DFT results

gaseous Te(CF3)Cl (name: chloro(trifluoromethyl)tellurium) was studied in ωB97M-V//ωB97X-D3(BJ), where its Te 5p character of the orbital vacated on vertical ionization equals 83 %, its Cl 3p character of the orbital vacated on vertical ionization equals 14 % and its r.m.s. radius of the orbital that loses an electron on vertical ionisation equals 1.7 Å.
Within r2SCAN ΔSCF on HSE06 geometries, a Si atom (bonded to 1 H at 1.48 Å and 3 Si at 2.31 to 2.35 Å; bonded to the added H; 2.0 Å into the Si from the interface) at N on Si's site with added H (charge 0; 3.5 Å into the Si from the interface) in a stack of SiO₂/Si(001) (remark: atoms' shifts narrowly missed their lab check; one small model of the interface; the frozen core made Si's shifts 12% too large in test molecules) is found to have a Si 2p CLS vs. the average BE inside defect-free Si of -0.09 eV.